[r2SCAN] gallium nitride, complex of Zn at the Ga position and Li at the Ga position (ZnGa–LiGa), net magnetization 1 μB (q = -2), 0 μB (q = -3) (remark: the pair isn't bound at some charges; other motions may carry the capture; such barriers missed their lab check, and real ones can be far lower): Marcus capture barrier (hole capture at charge -3) = 0.54 eV
[r2SCAN] InGaZnO4 (P2/m), Hf on In's site next to interstitial F, with its cations ordered, on the In site with 6 O neighbours at a mean 2.19 Å, net spin 1 μB at charge +1 and 0 μB at charge 0, in a metastable form at charge 0 (remark: from an extrapolated curve; such barriers missed their lab check, and real ones can be far lower): Marcus capture barrier (electron capture at charge +1) = 0.00 eV, classical capture barrier from the configuration-coordinate curves (hole capture at charge 0) = 0.16 eV, Marcus capture barrier (hole capture at charge 0) = 0.18 eV
[HISS] β-gallium oxide, complex of a vacancy on the O sublattice and Ca at the Ga position (VO–CaGa), mean bond lengths 1.91 Å to the 3 Ga neighbours of the O site and 2.00 Å to the 6 O neighbours of the Ga site, net magnetization 1 μB at charge 0 and 0 μB at charge -1, metastable configuration of charge -1 (remark: one charge is never the lowest (negative U); the host also self-traps holes; such barriers missed their lab check, and real ones can be far lower): Marcus capture barrier (hole capture at charge -1) = 1.12 eV
[DD-r²SCAN] diamond cubic Si (Fd-3m), interstitial Si, net spin 0 μB at charge 0 and 1 μB at charge -1 (remark: such barriers missed their lab check, and real ones can be far lower): Marcus capture barrier (electron capture at charge 0) = 0.01 eV
[HSE06] aluminum nitride, P at the Al position (PAl), total magnetic moment 1 μB for q = +1 and 0 μB for q = 0, metastable configuration at q = 0 (remark: one charge is never the lowest (negative U); the carrier changes its orbital on the way; one vibration describes it poorly; such barriers missed their lab check, and real ones can be far lower): Marcus capture barrier (electron capture at charge +1) = 0.00 eV, Marcus capture barrier (hole capture at charge 0) = 0.22 eV
[DD-r²SCAN] 4H-silicon carbide, complex of a vacancy on the Si sublattice and Cl at the C position (VSi–ClC), C_h–Si_k site pair, total magnetization 2 μ_B (q = +1) and 1 μ_B (q = 0) (remark: the spin is unsure; such barriers missed their lab check, and real ones can be far lower): Marcus capture barrier (electron capture at charge +1) = 1.61 eV, Marcus capture barrier (hole capture at charge 0) = 1.23 eV